| crystal | case | functional | remark | upper bound on log10(k∞/s⁻¹) at 200 °C | upper bound on log10(k∞/s⁻¹) at 300 °C | upper bound on log10(k∞/s⁻¹) at 400 °C |
|---|---|---|---|---|---|---|
| the gas-phase reaction In(NMe2)2(OH) → In(NMe2)(OH) + NMe2 | - | a collision-limit estimate on ωB97M(2)//PBE0-D3(BJ) | not checked against measurements | -6.5 | -1.9 | 1.3 |
| the gas-phase reaction ZrCl3(dmp) → ZrCl3 + dmp | dmp: 3-dimethylaminopropyl | a collision-limit estimate on CCSD(T)//PBE0-D3(BJ) | not checked against measurements | -20.5 | -13.3 | -8.3 |